tetragonal Ag4TiSc in P4/mmm, No. 123 by r2SCAN meta-GGA -> mean Bader basin volume (Sc) 11.2 Å³, mean Bader basin volume (Ti) 11.7 Å³, mean Bader basin volume (Ag) 20.9 Å³
cubic Li6O5PCl in F-43m, No. 216 by r2SCAN meta-GGA -> mean Bader basin volume (Li) 3.2 Å³, mean Bader basin volume (P) 2.7 Å³, mean Bader basin volume (O) 16.9 Å³, mean Bader basin volume (Cl) 31.9 Å³
monoclinic CuPt2Pd8 in C2/m, No. 12 by r2SCAN meta-GGA -> mean Bader basin volume (Pd) 14.7 Å³, mean Bader basin volume (Pt) 16.5 Å³, mean Bader basin volume (Cu) 11.2 Å³
LiTl2Rh3F12 in R-3m by r2SCAN meta-GGA -> mean Bader basin volume (Li) 2.9 Å³, mean Bader basin volume (Tl) 32.9 Å³, mean Bader basin volume (Rh) 12.0 Å³, mean Bader basin volume (F) 13.6 Å³
YGaSi in I41md by r2SCAN meta-GGA -> mean Bader basin volume (Y) 16.3 Å³, mean Bader basin volume (Ga) 20.3 Å³, mean Bader basin volume (Si) 22.5 Å³
orthorhombic Ga3Fe5Si2 in Cmcm, No. 63 by r2SCAN meta-GGA -> mean Bader basin volume (Fe) 11.5 Å³, mean Bader basin volume (Ga) 14.9 Å³, mean Bader basin volume (Si) 14.7 Å³
monoclinic CdBaTl2F6 in P21/c, No. 14 by r2SCAN meta-GGA -> mean Bader basin volume (Tl) 30.3 Å³, mean Bader basin volume (Ba) 25.1 Å³, mean Bader basin volume (Cd) 14.3 Å³, mean Bader basin volume (F) 16.3 Å³
orthorhombic dipotassium manganate in Pnma, No. 62 by r2SCAN+U -> mean Bader basin volume (K) 19.0 Å³, mean Bader basin volume (Mn) 7.3 Å³, mean Bader basin volume (O) 17.3 Å³
monoclinic Au8Cu2Ni in C2/m, No. 12 by r2SCAN meta-GGA -> mean Bader basin volume (Ni) 11.5 Å³, mean Bader basin volume (Cu) 11.2 Å³, mean Bader basin volume (Au) 17.6 Å³
Rb4IrO6 in R-3c by r2SCAN meta-GGA -> mean Bader basin volume (Rb) 26.0 Å³, mean Bader basin volume (Ir) 9.6 Å³, mean Bader basin volume (O) 16.0 Å³
C10H13Cl3N4Ni in Cc by r2SCAN+rVV10 -> mean Bader basin volume (Ni) 12.3 Å³, mean Bader basin volume (C) 10.0 Å³, mean Bader basin volume (N) 14.7 Å³, mean Bader basin volume (H) 5.1 Å³, mean Bader basin volume (Cl) 32.6 Å³
tetragonal NpRb2I2Br4 in I4/mmm, No. 139 by r2SCAN+U -> mean Bader basin volume (Rb) 33.0 Å³, mean Bader basin volume (Np) 19.8 Å³, mean Bader basin volume (I) 52.9 Å³, mean Bader basin volume (Br) 42.9 Å³